{"compound": "monoclinic ordered Mo2As2.5P0.5", "space_group": "No. 8", "method": "r2SCAN meta-GGA", "density [g/cm3]": 7.515, "average nearest-neighbour interatomic distance [Å]": 2.437, "lattice parameter along the a axis [Å]": 18.27, "lattice parameter b [Å]": 3.413, "lattice parameter c [Å]": 5.911, "β (conventional cell) [deg]": 108.9}
{"compound": "CaTiF6", "space_group": "C2/m", "method": "HSEsol", "calculated band gap E_g [eV]": 7.06}